Simulation summary

Within r²SCAN, Ni5Zn4Ga (P4/mmm) is found to have an electrons per atom (filled shells, Ga 4p) of 2.6 and a band centre from the Fermi level (filled shells, Ga 4p) of -4.81 eV.
Within r²SCAN, La4NiRh2 (Fdd2) is found to have an electrons per atom (filled shells, Rh 4d) of 8.4 and a band centre from the Fermi level (filled shells, Rh 4d) of -2.68 eV.
Ca2VF8 (C2/m) was studied in r2SCAN+U, where its electrons per atom (filled shells, V 3d) equals 2.7, its band centre from the valence band top (filled shells, V 3d) equals -3.91 eV, its electrons per atom (filled shells, F 2p) equals 5.7 and its band centre from the valence band top (filled shells, F 2p) equals -3.39 eV.
Within r²SCAN, ZnSi64 (P-43m, cubic) is found to have an electrons per atom (filled shells, Zn 3d) of 9.9, a band centre from the valence band top (filled shells, Zn 3d) of -8.53 eV, an electrons per atom (filled shells, Si 3p) of 2.8 and a band centre from the valence band top (filled shells, Si 3p) of -4.42 eV.
Within r2SCAN+rVV10, C10H6N2O4Se2 (P21/c, monoclinic) is found to have an electrons per atom (filled shells, N 2p) of 2.9, a band centre from the valence band top (filled shells, N 2p) of -5.37 eV, an electrons per atom (filled shells, Se 4p) of 3.7 and a band centre from the valence band top (filled shells, Se 4p) of -3.69 eV.
SrLa2Pd4Ge4 (Immm, orthorhombic) was studied in r²SCAN, where its electrons per atom (filled shells, Ge 4s) equals 1.4, its band centre from the Fermi level (filled shells, Ge 4s) equals -8.69 eV, its electrons per atom (filled shells, Ge 4p) equals 3.0 and its band centre from the Fermi level (filled shells, Ge 4p) equals -2.61 eV.
AgCu3F9 (P21, monoclinic) was studied in r2SCAN+U, where its electrons per atom (filled shells, Ag 4d) equals 9.3, its band centre from the valence band top (filled shells, Ag 4d) equals -2.09 eV, its electrons per atom (filled shells, Cu 3d) equals 8.9, its band centre from the valence band top (filled shells, Cu 3d) equals -3.71 eV, its electrons per atom (filled shells, F 2p) equals 5.7 and its band centre from the valence band top (filled shells, F 2p) equals -2.97 eV.
Cs2RbHg2Br7 (I4/mmm, tetragonal) was studied in r2SCAN+rVV10, where its electrons per atom (filled shells, Cs 5p) equals 6.0, its band centre from the valence band top (filled shells, Cs 5p) equals -7.34 eV, its electrons per atom (filled shells, Rb 4p) equals 6.0, its band centre from the valence band top (filled shells, Rb 4p) equals -9.82 eV, its electrons per atom (filled shells, Hg 5d) equals 10 and its band centre from the valence band top (filled shells, Hg 5d) equals -6.04 eV.
Within r²SCAN, HfRhAu (P4/nmm, tetragonal) is found to have an electrons per atom (filled shells, Hf 5d) of 2.9, a band centre from the Fermi level (filled shells, Hf 5d) of -2.69 eV, an electrons per atom (filled shells, Rh 4d) of 8.4, a band centre from the Fermi level (filled shells, Rh 4d) of -2.32 eV, an electrons per atom (filled shells, Au 5d) of 9.6 and a band centre from the Fermi level (filled shells, Au 5d) of -4.78 eV.
Hf3Zr3CuSb2 (P-62m, hexagonal) was studied in r²SCAN, where its electrons per atom (filled shells, Hf 5d) equals 3.2, its band centre from the Fermi level (filled shells, Hf 5d) equals -1.77 eV, its electrons per atom (filled shells, Zr 4d) equals 3.2, its band centre from the Fermi level (filled shells, Zr 4d) equals -1.67 eV, its electrons per atom (filled shells, Cu 3d) equals 9.5 and its band centre from the Fermi level (filled shells, Cu 3d) equals -3.78 eV.
Within r²SCAN, Ba7Ir(BO3)6 (R-3) is found to have an electrons per atom (filled shells, Ba 5p) of 5.9, a band centre from the valence band top (filled shells, Ba 5p) of -11.26 eV, an electrons per atom (filled shells, Ir 5d) of 6.8, a band centre from the valence band top (filled shells, Ir 5d) of -2.94 eV, an electrons per atom (filled shells, B 2p) of 1.1 and a band centre from the valence band top (filled shells, B 2p) of -4.73 eV.
V4Ge2C (Pbam, orthorhombic) was studied in r²SCAN, where its electrons per atom (filled shells, V 3d) equals 4.0, its band centre from the Fermi level (filled shells, V 3d) equals -2.08 eV, its electrons per atom (filled shells, Ge 4s) equals 1.4, its band centre from the Fermi level (filled shells, Ge 4s) equals -9.40 eV, its electrons per atom (filled shells, Ge 4p) equals 3.0 and its band centre from the Fermi level (filled shells, Ge 4p) equals -3.64 eV.